{"formula": "single Mo adatom on the Mo_0.75Cu_0.25 surface alloy on Mo(110) (alloyed in the top layer only)", "xc": "r2SCAN+rVV10", "remark": "the added element's arrangement is assumed", "distance to the nearest Mo atom (at the easiest hop's saddle) [Å]": 2.22, "height above the clean surface's outermost atom (at the easiest hop's saddle) [Å]": 1.74, "Bader charge (at the easiest hop's saddle) [e]": 0.04, "magnitude of its Hirshfeld spin moment (at the easiest hop's saddle) [μB]": 0.00}
{"formula": "adsorbed W monomer on the clean (001) surface of beta-Mo2N", "xc": "rev-vdW-DF2", "remark": "the adatom is metastable, as it's lower once it enters or rearranges the surface", "distance to the nearest Mo atom (at its lowest site) [Å]": 2.51, "height above the clean surface's outermost atom (at its lowest site) [Å]": 1.12, "Bader charge (at its lowest site) [e]": -0.14, "magnitude of its Hirshfeld spin moment (at its lowest site) [μB]": 0.00}